Simulation summary

Task: estimate the r²SCAN+rVV10 result for a t-HfO₂ (112) slab in vacuum (P42/nmc, 8 cation layers) (planes indexed in a 3.6 Å × 3.6 Å × 5.2 Å cell, 3 O → 2 N exchanges at a coverage of 1 per 36 Å² cell on each face) (remark: not checked against measurements; the film left that phase as it relaxed, and what it became depends on the search).
Answer: mean bond length in cation layer 7 (counted from the face with the higher vacuum level) 2.138 Å and mean bond length in cation layer 8 (counted from the face with the higher vacuum level) 2.049 Å

Q: What does r²SCAN+rVV10 give for a free-standing (-111) film of 10 cation layers cut from monoclinic (P21/c) Hf0.5Zr0.5O2 (Hf and Zr in alternate planes, bare) (remark: not checked against measurements)?
A: The mean bond length in cation layer 7 (counted from the face with the higher vacuum level) is 2.134 Å, the mean bond length in cation layer 8 (counted from the face with the higher vacuum level) is 2.133 Å, the mean bond length in cation layer 9 (counted from the face with the higher vacuum level) is 2.134 Å and the mean bond length in cation layer 10 (counted from the face with the higher vacuum level) is 2.114 Å.